## WCl5 on the fully Si–Cl terminated Si(111) surface, molecular adsorbate, areal density 0.87 nm⁻²
rev-vdW-DF2//r²SCAN+rVV10 results
remark: not checked against measurements
ΔE_ads (negative means binding): -0.33 eV

## NH2 adsorbed on graphite(0001), molecular adsorbate, areal density 0.77 nm⁻²
rev-vdW-DF2//r²SCAN+rVV10 results
remark: not checked against measurements
ΔE_ads (negative means binding): -0.16 eV

## atomic Br adsorbed on Si-terminated Mo3Si(110) precovered with 11.8 O per nm², 1.35 nm² cell
optB88-vdW//rev-vdW-DF2 results
remark: the same calculation in rev-vdW-DF2 missed its lab check on clean surfaces; the surface itself rearranges; the layer has a lower arrangement that the search missed
binding energy to the surface (negative if bound): -2.84 eV

## MoBr4 adsorbed on Si-terminated tetragonal MoSi2(112) precovered with 4.0 N(CH3)2 per nm², 1.24 nm² cell
optB88-vdW//rev-vdW-DF2 results
remark: the same calculation in rev-vdW-DF2 missed its lab check on clean surfaces; an adsorbed state may be short-lived
binding energy to the surface (negative if bound): -0.74 eV